{"compound": "thermal ABC-type ALD of NbSi₂ (A = NbCl₅, B = SiCl₄, C = H₂) on Si-terminated NbSi₂(101̄2)", "system": "doses: 10 Pa for 2 s then 100 Pa for 10 s then 100 Pa for 10 s, with 5 s purges", "method": "a mean-field microkinetic model on r²SCAN+rVV10//rev-vdW-DF2 (worse than guessing on published processes)", "remark": "this model missed its lab check; some by-products' volatility is assumed; saturation is unsure, as dense layers rebuild the surface; etching; that may be false, as this functional puts deposition too far uphill; the amount may depend on the film's assumed reach", "net number of Nb atoms deposited per unit area per cycle at 300 °C [atoms/nm²]": -5.0, "net number of Si atoms deposited per unit area per cycle at 300 °C [atoms/nm²]": -10, "net number of Nb atoms deposited per unit area per cycle at 400 °C [atoms/nm²]": -5.0, "net number of Si atoms deposited per unit area per cycle at 400 °C [atoms/nm²]": -10}